Compound  Case  Method  Remark  Result
t-phase (P42/nmc) ZrO2 with Y and Ge dopants on 6.25% and 3.12% of the cation sites and compensating vacancies on 1.56% of the O sublattice  stress-free, one quasi-random Zr29Y2GeO63 cell  r2SCAN+rVV10  -  volume per cation site 33.61 Å³
Si segregated at the Σ5 (210)[001] symmetric tilt grain boundary in fcc Rh  substituting for Rh 1.1 Å from the boundary plane, one solute atom per 0.81 nm²  r2SCAN  this method missed its lab check  segregation energy from a substitutional site in bulk Rh (negative if bound) -0.92 eV
Ge–Sn oxidation by HO2⁻(aq) in GeSn modeled as the GeH3-SnH3 cluster  3 further explicit waters, etchant at 1 mol/L, one-step oxidation  r2SCAN-D4/SMD//B3LYP-D4  this method missed its lab check; the change with temperature is unreliable  log10 of the Eyring rate per bond in s⁻¹ (80 °C, 1 mol/L of etchant) 1.8
a-Si3N4 slab terminated by NH2 (4.3 nm⁻²) and NH (4.3 nm⁻²)  1,3-dimethylimidazol-2-ylidene adsorbed, 1.16 nm² cell  transition-state theory on HSE06-D3(BJ)//r2SCAN+rVV10  not checked against measurements; one patch of a glass that a learned potential made; the slab has a lower form  Arrhenius activation energy of molecular desorption (250 °C) 0.90 eV; log10 of the rate constant of molecular desorption in s⁻¹ (150 °C) 5.6; log10 of the rate constant of molecular desorption in s⁻¹ (250 °C) 7.7; log10 of the rate constant of molecular desorption in s⁻¹ (350 °C) 9.0; log10 of the rate constant of molecular desorption in s⁻¹ (450 °C) 10.0
a-Si2N2O with NH2, OH and NH surface densities of 1.7, 3.4 and 3.4 nm⁻²  reaction O-H* + Ru(tmm)(CO)3 → O-Ru(CO)3(tmm·H)* (Ru(tmm)(CO)3 = tricarbonyl(trimethylenemethane)ruthenium), 1.18 nm² cell  HSE06-D3(BJ)//r2SCAN+rVV10  not checked against measurements; its edge-sharing tetrahedra may be unusually reactive; one patch of a glass that a learned potential made; the slab has a lower form  reaction energy (from the separated reactants to the adsorbed products) -0.52 eV
Ir(111)-(2×2)-O (θ = 1/4, fcc sites)  C atom (bonded to 3 H and Si; C-Si 1.86 Å; one of 3 alike) of intact adsorbed SiMe4, coverage 0.98 per nm²  r2SCAN ΔSCF on r2SCAN+rVV10 geometries  not checked against measurements  initial-state part of the C 1s shift (relative to C bonded to 3 H and Si in gaseous SiMe4, after adding the adsorbate-free surface's work function) 0.86 eV
Ru(0001) with 1 ML of H in fcc sites  F atom (in HF, which has no bond to the surface; bonded to H; donating an H bond to F) of reacted F2 (split into HF (with H from the slab, with no bond to the surface) and F (on Ru)), coverage 0.99 per nm²  RPBE ΔSCF on r2SCAN+rVV10 geometries  not checked against measurements; other products may be lower  core-level F 1s binding-energy shift (relative to F bonded to F in gaseous F2, after adding the adsorbate-free surface's work function) -6.43 eV
w-GaN:Sc with Sc at 41.7% of cation sites  (0001) film at -3% biaxial strain, one quasi-random Ga28Sc20N48 cell, uniform polarization reversal through the layered hexagonal structure  r2SCAN  not checked against measurements  switching barrier 459.2 meV per formula unit; energy of the reversed state relative to the start, with the dopants left in place -1.2 meV per formula unit